Simulation summary

P63mc phase of GaN incorporating 1.2×10²¹ Zr atoms per cm³ in place of 2.78% of its Ga atoms, neutral dopants in a periodic supercell, undoped r2SCAN lattice parameters, without SOC
functional: TASK on r2SCAN geometries
remark: the same calculation in HSE06 missed its lab check
BM shift (undoped host, RBA, same electron density n): 1.516 eV
m*_opt (undoped host, rigid bands, same electron concentration): 0.445 m₀
unscreened Drude plasma frequency of the pure host with equivalent rigid-band electron doping: 1.95 eV

In-site-doped InP (F-43m) with 6.1×10²⁰ Hg atoms per cm³ (3.12% of that sublattice), without spin-orbit coupling, r2SCAN+rVV10 cell size and shape kept as before doping, periodically spaced neutral dopants
functional: HSE06 on r2SCAN geometries
remark: this method missed its lab check
Burstein–Moss shift of the undoped host at the same hole concentration in the rigid-band approximation: 0.337 eV
optical effective mass of the undoped host at the same hole concentration in the rigid-band approximation: 0.496 m₀
unscreened intraband plasma energy ħω_p of the dopant-free host with the Fermi level rigidly shifted to the same hole density: 1.31 eV